{"compound": "Na4NiPtSe4", "space_group": "Cm", "method": "HSE", "remark": "doubtful: it includes the strain energy of another functional's geometry", "energy relative to the composition-weighted average of Na2PtSe2 and Na2NiSe2 in their Cmc21 forms [meV atom⁻¹]": 5.724}